First-principles data

| Compound | Space group | Case | Theory | Remark | Result |
|---|---|---|---|---|---|
| monoclinic Ga2O3 | - | Fe_Ga–S_O pair, charge +2, spin 5/2, on the O site with 3 Ga at a mean 1.91 Å and the Ga site with 6 O at a mean 2.00 Å, about C1 symmetry, nucleus: O with 2 Ga at 1.85 to 1.87 Å and 1 Fe at 1.94 Å, 1.94 Å from the atom with the most spin | HSE06 hybrid DFT | - | p-orbital spin population in the atom's PAW sphere 0.093 electrons |
| m-HfO2 | - | In_Hf–S_O pair, charge 0, spin 1/2, on the O site with 3 Hf at a mean 2.08 Å, about C1 symmetry, nucleus: O with 3 Hf at 2.08 to 2.14 Å, 2.99 Å from the atom with the most spin | DD-PBE0 on HSE06 geometries | this charge is never the stable one | ¹⁷O isotropic hyperfine coupling constant -6.83 MHz; ¹⁷O dipolar hyperfine coupling T (A∥ = a_iso + 2T) -4.17 MHz; e²qQ/h for ¹⁷O 1.83 MHz; Voronoi atomic spin population ρ 0.028 electrons |
| amorphous Al2O3 on amorphous InGaZnO4 | - | Ga atom (bonded to 5 O at 1.91 to 2.01 Å; 3.7 Å from the defect's centre; 0.6 Å into the amorphous InGaZnO4 from the interface) at a Ga vacancy with added 2 H (charge -1; 2.3 Å into the amorphous InGaZnO4 from the interface) in a stack | HSE06 ΔSCF | atoms' shifts narrowly missed their lab check; one small model of the interface; includes a wider rearrangement of the stack; an unsure alignment; the passivant doesn't stay bonded at the defect | core-level shift (CLS) of Ga 2p from its mean binding energy inside the pristine (defect-free) amorphous InGaZnO4 -0.40 eV |
| 2H-WSe2 (P63/mmc) with Br on 1% of the Se sites (3.2×10²⁰ cm⁻³) | - | bulk layered crystal, periodic array of neutral dopants, at the undoped r2SCAN+rVV10 lattice, no spin-orbit coupling | r²SCAN on r²SCAN+rVV10 geometries | not checked against measurements | K→H conduction valley energy at fraction 0.25 relative to the conduction band edge (undoped host) 0.255 eV; change on doping in the energy of the conduction valley at 0.25 of the way from K to H relative to the band edge 0.019 eV; energy of the K valence-band valley below the valence-band maximum in the undoped host 0.225 eV; doping-induced change in the K valence valley depth beneath the valence band top -0.006 eV |
| wurtzite GaN with 16.7% Ca and 16.7% Si on the cation sublattice | - | (0001) film at 0% biaxial strain, one quasi-random Ga32Ca8Si8N48 cell, lowest unconstrained path found for polarization reversal in 48 formula units | DFT-LDA | not checked against measurements | ΔEsw (switching barrier) 86.5 meV per formula unit |
| cubic GaAs | - | F_As defect, net spin 0 μB at charge +2 and 1 μB at charge +1 | DD-r²SCAN | one charge is never the lowest (negative U); other motions may carry the capture; such barriers missed their lab check, and real ones can be far lower | Marcus electron-capture barrier, q = +2 0.02 eV |
| O2 on the unhydroxylated, clean rutile GeO2(110) slab | - | coverage 0.93 per nm², intact | rev-vdW-DF2//r²SCAN+rVV10 | not checked against measurements; depends on the slab's thickness | adsorption energy, defined as E(adsorbate/surface) − E(surface) − E(free adsorbate) -0.20 eV |
| interstitial Ir in amorphous Ta3N5 | - | charge +2, mean over cells | r2SCAN meta-GGA | a learned potential made the glass | Bader charge on the iridium (Ir) atom at the migration transition state 0.64 e; M_tot (migration transition state) 1 Bohr magnetons; NN distance of Ir (migration transition state, TS) 1.99 angstrom; E_strain(TS) of the amorphous host, migration 2.66 eV |
| bare, unpassivated (001) surface of the C54 polymorph of TiSi2 | - | O atom (bonded to C; O-C 1.15 Å; one of 2 alike) of intact adsorbed Mo(CO)6, coverage 0.64 per nm² | r²SCAN on r²SCAN+rVV10 geometries | the thin slab distorts; the surface is metastable, as it has a lower form; at best metastable, as a reacted form is lower | Q_Bader of O (ground state) -1.15 e |
| HCOOH(ads) → HCO(ads) + OH(ads) on EtCp-precovered Rh(211) (1.7 (EtCp) per nm²) | - | 1.78 nm² cell | harmonic transition-state theory on rev-vdW-DF2 | this method missed its lab check on clean surfaces' barriers | log10 of the forward rate constant in s⁻¹ at 200 °C 6.2; log10 of the forward rate constant in s⁻¹ at 300 °C 7.2; log10 of the forward rate constant in s⁻¹ at 400 °C 7.9; log10 of the reverse rate coefficient in s⁻¹ per surface site at 300 °C, for unit coverages of the reacting species 2.0 |
| amorphous In-Zn mixed oxide with a molar In-to-Zn ratio of 1:5 | - | Zn atom (bonded to 5 O at 2.01 to 2.18 Å), defect-free, quenched sample 4 | r2SCAN meta-GGA | such values missed their lab check; a learned potential made the glass | ⁶⁷Zn quadrupole coupling C_Q (eQV_zz/h) 15.2 MHz; quadrupolar asymmetry parameter ηQ 0.63 |
| decomposition of SiCl2* to SiCl* + Cl* over Co/Si-terminated CoSi(100) in the presence of preadsorbed atomic oxygen (10.2 atoms/nm²) | - | 1.17 nm² cell | harmonic transition-state theory on optB88-vdW//rev-vdW-DF2 | the same calculation in rev-vdW-DF2 missed its lab check on clean surfaces' barriers; the surface itself rearranges; the layer rearranges into a lower form than its reference; the saddle has no imaginary mode on a rigid slab; counts from the reactant's rearranged layer; may include a further rebuilding of the surface | log10 of the forward rate constant in s⁻¹ at 200 °C 12.5; log10 of the forward rate constant in s⁻¹ at 300 °C 12.5; log10 of the forward rate constant in s⁻¹ at 400 °C 12.5 |
| rupture of the Si–H bond on acid (H3O⁺) hydrolysis of SiF3-H in water | - | 3 further explicit waters, etchant at 1 mol/L, an alternative to the lowest path found, associative path | ωB97M-V/C-PCM//B3LYP-D4 | this method missed its lab check; probably too high, as the hydronium must stay beside the bond | ΔG‡ at 25 °C (maximum rise in G from the reactants or any prior minimum) 118.5 kJ mol⁻¹ |
| gas-phase formation of RuO(CH3)3F and Al(CH3)2F from RuO(CH3)2F2 and Al(CH3)3 via ligand exchange | - | - | PW6B95-D3(BJ)//ωB97X-D3(BJ) | not checked against measurements | molar reaction enthalpy ΔrH at T = 298 K -163.0 kJ mol⁻¹ |
| BaF2(111) | - | reaction Ba* + F* + HCl(g) → BaCl* + HF(g) at a top Ba atom (originally bonded to 7 F), 1.48 nm² cell | ωB97M-V//r²SCAN+rVV10 | not checked against measurements | reaction energy of ligand uptake -0.33 eV |
| amorphous Ga-Zn oxide (Ga:Zn = 5:1) | - | O atom (bonded to 2 Ga and 1 Zn; 2.98 Å from the defect) at an O vacancy holding one H (charge +1; as H on metal; the missing O was bonded to 3 Ga; nearest metals Ga at 1.8 Å, Ga at 2.3 Å, Ga at 3.1 Å, Zn at 3.1 Å and Ga at 3.5 Å) | r2SCAN meta-GGA | not checked against measurements; a learned potential made the glass; without the cell's charged background, about 0.2 eV higher per unit of positive charge; with the core hole its sign may differ | initial-state oxygen 1s core-electron binding energy minus its mean value in the film without defects 0.09 eV; ΔEB(O 1s, initial state) with respect to the same site in the defect-free cell 0.21 eV |
| amorphous HfSiO4 network | - | reaction Si-O + HCl → Si-Cl + H-O of one molecule with one Si-O bond, at one 1.57 Å bond picked for a low transition state, with the attacked Si bonded to 4 O, and the leaving O to 1 Si and 1 Hf at an angle of 163° to the bond, in the product | r²SCAN+rVV10 | a learned potential made the glass; other bonds change too; the molecule splits at another bond first; the attacked bond doesn't fully break | internuclear distance r between the attacked silicon and the leaving oxygen 1.72 angstrom; Si···Cl separation of the attacked centre and the guest molecule's Cl 2.15 angstrom; Cl–H distance (Cl from the molecule, H the transferred atom) 3.65 angstrom; internuclear distance r from the migrating H to the leaving-group O 0.99 angstrom |
| YAl3N4 | Cm | Sc on Al's site, an ordered alloy, on the 2a site with 4 N neighbours at a mean 1.95 Å, with the pure elements as reservoirs | rev-vdW-DF2 with HSE06 band edges | not checked against measurements | formation energy (EF = Eg/2) -0.84 eV; most stable charge state with the Fermi level at midgap 0.00 e |
| α-Ga2O3 (R-3c) containing 1.3×10²¹ cm⁻³ substitutional Ta on Ga sites (3.12% site fraction) | - | periodic array of neutral dopants, at the undoped r2SCAN lattice, site symmetry 1, no spin-orbit coupling | LAK on r²SCAN geometries | not checked against measurements; another form is close in energy, and other methods may prefer it; one dopant per cell can't show mixed charge states | n/ND 1 |
| polar orthorhombic Hf0.5Zr0.5O2 (Pca2₁) with N on 3.12% of anion sites, charge-compensated by vacancies on 1.56% of O sites | - | (111) film at 0% biaxial strain, one quasi-random Hf16Zr16O61N2 cell, uniform polarization reversal with the polar and spacer layers swapping roles | r²SCAN+rVV10 | - | VTS per cation 33.64 Å3; computed energy gap (at the transition state) 3.53 eV |
| Ni_3/SiO2(101) (α-cristobalite, 2.4 OSiMe3 nm⁻², 2.4 OH nm⁻²) | - | - | r²SCAN+rVV10 | this method missed its lab check; reactions weren't searched for, so a lower one may exist | ΔE (surface-bond-breaking vs lowest-energy intact configuration) -0.19 eV |
| a-HfO2 on a-InGaZn4O7 | - | O atom (bonded to 1 H at 1.00 Å and 2 Hf at 2.07 to 2.21 Å; bonded to the added H; 2.2 Å into the amorphous HfO2 from the interface) at an O vacancy with added 2 H (charge +4; 1.8 Å into the amorphous HfO2 from the interface) in a stack | r²SCAN ΔSCF on HSE06 geometries | atoms' shifts narrowly missed their lab check; one small model of the interface; includes a wider rearrangement of the stack; the passivant doesn't stay bonded at the defect | ΔBE (O 1s, same atom, with defect minus without) 2.30 eV |
| GaSb (F-43m) with Se on 1.56% of the Sb sites (2.7×10²⁰ cm⁻³) | - | periodic array of neutral dopants, at the undoped r2SCAN+rVV10 lattice, no spin-orbit coupling | LAK on r²SCAN geometries | not checked against measurements | band velocity at EF normalised to the undoped value after correction for band folding by the dopant array 0.98; unfolded-band spectral weight at kF 96 %; Se character of the band at the Fermi surface 3.4 %; fraction of the band on the replaced host atom prior to doping, at the Fermi surface 0.8 % |
| amorphous In-Zn mixed oxide with a molar In-to-Zn ratio of 2:1 | - | In atom (bonded to 6 O at 2.11 to 2.43 Å), defect-free, quenched sample 4 | HSE06 on r²SCAN geometries | such values missed their lab check, which had only other elements; a learned potential made the glass | ¹¹⁵In NMR quadrupolar coupling parameter C_Q 221 MHz |